Calculated properties

ε-indium monoselenide, -2.4% (0001) biaxial strain, out-of-plane dimension fixed by DFT (LDA) → ΔE vs. the undeformed cell 10.39 meV atom⁻¹, avg. in-plane stress (+ = tension) -2.591 GPa
InFeO3 (space group R32, No. 155), uniaxially strained by +3% along [0001], zero transverse strain by DFT-PBE → theoretical band-gap energy 0.88 eV
Cd2MnS3 (space group Imm2, No. 44), +1.5% axial strain in the [010] direction by DFT-PBEsol → maximum first-shell bond length around sulfur 2.526 Å, mean lateral strain ε_lat -0.566 %
NaLi2F3 (space group P2/m), +1% biaxial strain in the (010) plane, other dimensions held by DFT-PBE (remark: doubtful) → directionally averaged hole effective mass (harmonic mean) 2.687 mₑ
CdZn3S4 (space group P3m1, No. 156) by PET-MAD-S 1.6 (machine-learned potential) → E_f -0.95 eV per atom
BaMnSb2 (space group I4/mmm, No. 139), sheared by +1.8% between the [110] and [001] axes by SevenNet-l3i5 (machine-learned potential) (remark: not the ground state) → ΔE vs. the undeformed cell 0.512 meV atom⁻¹, shearing stress (τ) 0.295 GPa
BaPb2As2O8 (space group P1), -1% biaxial strain in the (010) plane by PBE0@PBE → theoretical band-gap energy 5.44 eV
delafossite CuTaN2 (space group R-3m) by DFT-PBE (remark: doubtful) → me* 0.34 mₑ
Zn3SeTe2 (space group P3m1) by PET-OMAD-S+D3(BJ) (machine-learned potential) → volume 25.2 Å^3/atom
PbGe (space group F-43m, No. 216) by DFT-PBE → electronic density of states near the Fermi level (within about 0.2 eV) 0.196 states/eV per atom, mean Fermi speed 7.947 10⁵ m/s
BaSrTiZrO6 (space group F-43m, No. 216), (001) biaxial strain, ε = -1.6% by DFT-PBEsol (remark: doubtful) → directionally averaged hole effective mass (harmonic mean) 1.191 mₑ
TiCuInAl (space group P4mm), on the lattice of MnCuInAl by DFT (LDA) → electronic density of states near the Fermi level (within about 0.2 eV) 0.573 states/eV per atom, mean Fermi speed 3.269 10⁵ m/s